Simulation summary

Crystal & Case & Method & Remark & Result \\
\hline
BN* + * → B* + N* on Si-terminated tetragonal WSi₂(112), with * a surface site & - & harmonic transition-state theory on optB88-vdW//rev-vdW-DF2 & the same calculation in rev-vdW-DF2 missed its lab check on barriers; an adsorbed atom has sunk below the surface; the surface itself rearranges & log10 of the reverse reaction rate per site in s⁻¹ at unit coverages and 300 °C 1.5 \\
loss of one H atom from adsorbed BH₃ to the Mo(110) surface, leaving BH₂* and H*, at an oxygen precoverage of 10.7 atoms per nm² & 1.12 nm² cell & harmonic transition-state theory on optB88-vdW//rev-vdW-DF2 & the same calculation in rev-vdW-DF2 missed its lab check on clean surfaces' barriers; the layer rearranges into a higher form than its reference, and a lower one may exist; the layer rearranges into a lower form than its reference; the layer has a lower arrangement that the search missed; the barrier may be far too high, as the path may not begin at the reactant's lowest pose; the barrier may be too low, as DFT didn't follow the whole path & log10 of the reverse reaction rate per site in s⁻¹ at unit coverages and 300 °C 3.8 \\
the reaction Mo((CH3)3CNH)(NH2)* → Mo((CH3)3CNH2)(NH)* on Mo/N-terminated β-Mo2N(001) & - & harmonic transition-state theory on r2SCAN+rVV10//rev-vdW-DF2 & the same calculation in rev-vdW-DF2 missed its lab check on barriers & 300 °C reverse rate constant, log10(k/s⁻¹) 4.5 \\
reaction Ru(CH2CHCHCH2)(PhEt)* + O* → Ru(cyclo[C(CHCH3)CHCHCHCHCH])(CH2CHCHCH2)* + OH* on Ru(10-11) & PhEt: ethylbenzene & harmonic transition-state theory on rev-vdW-DF2 & this method missed its lab check on barriers; a bond is so stretched that an adsorbate may be little more than its pieces; the barrier may be far too high, as the path may not begin at the reactant's lowest pose & log10 of the reverse reaction rate per site in s⁻¹ at unit coverages and 300 °C 0.4 \\
bond scission of adsorbed AlHCl that gives AlH* and Cl* on rhodium (111) & - & harmonic transition-state theory on optB88-vdW//rev-vdW-DF2 & the same calculation in rev-vdW-DF2 missed its lab check on barriers; the barrier may be far too high, as the path may not begin at the reactant's lowest pose & log10 of the reverse reaction rate per site in s⁻¹ at unit coverages and 300 °C 10.3 \\
decomposition of adsorbed SiH₂Cl₂ to adsorbed SiHCl₂ and adsorbed H on silicon-terminated C54 TiSi₂(111) with 10.3 preadsorbed chlorine atoms per square nanometer & 1.36 nm² cell & harmonic transition-state theory on rev-vdW-DF2 & this method missed its lab check on clean surfaces' barriers; the surface itself rearranges; the layer rearranges into a higher form than its reference, and a lower one may exist; an adsorbed state may be short-lived; the layer rearranges into a lower form than its reference; the layer has a lower arrangement that the search missed; counts from the reactant's rearranged layer; the top may be too high, as its layer is in a higher form than the reactant's; may include a further rebuilding of the surface & log10 of the reverse reaction rate per site in s⁻¹ at unit coverages and 300 °C -1.2 \\
*SiBrCl → *SiCl + *Br on t-MoSi₂(112) (tetragonal phase, Si-terminated) & - & harmonic transition-state theory on optB88-vdW//rev-vdW-DF2 & the same calculation in rev-vdW-DF2 missed its lab check on barriers; the surface itself rearranges & log10 of the reverse reaction rate per site in s⁻¹ at unit coverages and 300 °C 8.6 \\
decomposition of adsorbed Al(C₂H₅)₃F to adsorbed Al(C₂H₅)₂F and adsorbed C₂H₅ on Al/Ir-terminated IrAl(110) & - & harmonic transition-state theory on optB88-vdW//rev-vdW-DF2 & the same calculation in rev-vdW-DF2 missed its lab check on barriers & log10 of the reverse reaction rate per site in s⁻¹ at unit coverages and 300 °C 3.8 \\
the reaction AlI4* → AlI3* + I* on Al-terminated θ-CuAl2(001) & - & harmonic transition-state theory on optB88-vdW//rev-vdW-DF2 & the same calculation in rev-vdW-DF2 missed its lab check on barriers & log10 of the reverse reaction rate per site in s⁻¹ at unit coverages and 300 °C 11.6 \\
CH* dissociation to C* and H* on the Al/Co termination of CoAl(110) & - & harmonic transition-state theory on RPBE//rev-vdW-DF2 & a lower minimum than the products' lies just after the saddle & log10 of the reverse reaction rate per site in s⁻¹ at unit coverages and 300 °C 4.3 \\
CH₂C* dissociation into CH₂* and C* on the Co/Si-terminated CoSi(100) surface & - & harmonic transition-state theory on rev-vdW-DF2 & this method missed its lab check on barriers; the surface itself rearranges & log10 of the reverse reaction rate per site in s⁻¹ at unit coverages and 300 °C 5.2 \\
the reaction SiH3SiH2SiH2* → SiH3SiH2* + SiH2* on Si-terminated TiSi(210) (axes b < c < a) & - & harmonic transition-state theory on RPBE//rev-vdW-DF2 & - & log10 of the reverse reaction rate per site in s⁻¹ at unit coverages and 300 °C 5.3 \\
decomposition of chemisorbed or physisorbed AlHCl to surface-bound AlH and Cl on Al/Rh-terminated RhAl(110) & - & harmonic transition-state theory on optB88-vdW//rev-vdW-DF2 & the same calculation in rev-vdW-DF2 missed its lab check on barriers & log10 of the reverse reaction rate per site in s⁻¹ at unit coverages and 300 °C 11.8 \\
surface reaction Al(CH₃CH(CH₂)CH₃)2I(ads) → Al(CH₃CH(CH₂)CH₃)2(ads) + I(ads) on Al₃Sc(111) with mixed Al/Sc termination & - & harmonic transition-state theory on RPBE//rev-vdW-DF2 & - & log10 of the reverse reaction rate per site in s⁻¹ at unit coverages and 300 °C 8.4; log10 of the probability of reaction per surface impingement from the gas at 300 °C -4.5 \\
surface reaction AlH(CH₃)₂(ads) + TiI₄(ads) → AlH(CH₃)₂I(ads) + TiI₃(ads) on Al-terminated Al₃Ti(110) & - & harmonic transition-state theory on optB88-vdW//rev-vdW-DF2 & the same calculation in rev-vdW-DF2 missed its lab check on barriers; a bond is so stretched that an adsorbate may be little more than its pieces & log10 of the reverse reaction rate per site in s⁻¹ at unit coverages and 300 °C 10.2 \\
decomposition of chemisorbed or physisorbed SiClI to surface-bound SiI and Cl on Ni/Si-terminated NiSi(111) & - & harmonic transition-state theory on RPBE//rev-vdW-DF2 & no saddle, as the path falls straight to the products; further bonds break past the saddle & log10 of the reverse reaction rate per site in s⁻¹ at unit coverages and 300 °C 2.2 \\
bond scission of adsorbed AlH₃I that gives AlH₂I* and H* on copper (111) & - & harmonic transition-state theory on RPBE//rev-vdW-DF2 & the path may not begin at the reactant's pose; the saddle is mainly another motion than the bond's breaking & log10 of the reverse reaction rate per site in s⁻¹ at unit coverages and 300 °C 10.6 \\